Computed values

Within DFT (PBEsol), Ge₅Si (Cm) (at a (001) biaxial strain of +1%) is found to have a cell length a of 6.894 angstrom, a lattice parameter b of 12.09 angstrom and a lattice parameter c of 4.036 angstrom.

Li-site Ni (Ni_{Li}) in NaCl-type lithium hydride (x_Ni = 6.25%) was studied in r2SCAN meta-GGA, where its average of the 6 shortest interatomic distances from the doping site equals 1.801 angstrom.